Simulation summary

1. Co2Mn0.75V0.25Al in Fm-3m, substitutionally disordered alloy: DFT-r2SCAN E_mix -24.5 meV atom⁻¹, regular solution parameter Ω -0.522 eV per shared site, net spin moment ms 0.88 μ_B/atom, density 7.20 g/cc, relative excess volume V^E/V_Vegard 0.3 %
2. HgZn2Te3 in Cc, tellurium-on-mercury antisite defect: r²SCAN+rVV10 with HSE06 band edges transition level ε(-/2-) measured from the VBM 1.15 eV, transition level ε(-/2-) measured down from the CBM 0.29 eV
3. X2 phase Y2SiO5, interstitial hydrogen: DFT-HSE06 transition level ε(+/-) measured from the VBM 4.26 eV, transition level ε(+/-) measured down from the CBM 2.24 eV
4. (101) Ba2SrO3 surface in Immm, top layer BaO, then SrO, from the bulk band edges: DFT-r2SCAN ionisation energy 3.17 eV
5. MnFeV4O12 in C2, (010) surface, ending in 2 O over FeV2, from the bulk band edges: r²SCAN+U ionisation energy 6.97 eV
6. ThHTeBr in R3m: r²SCAN+rVV10 exfoliation energy per unit area 17.3 meV/Å^2, exfoliation energy 63 meV atom⁻¹, electrostatic potential step across the monolayer 1.09 eV, monolayer thickness between outermost atomic centers 4.00 angstrom
7. B4C in Cm: r²SCAN with HSE06 band edges p-type doping limit above the VBM -0.58 eV, n-type doping limit below the CBM 2.33 eV
8. cubic antiperovskite Na3OCl, chlorine vacancy defect: DFT-HSE06 transition level ε(+/0) measured from the VBM 2.85 eV, donor ionization energy (+/0) 0.74 eV, acceptor ionization energy (0/-) 3.41 eV, transition level ε(0/-) measured down from the CBM 0.17 eV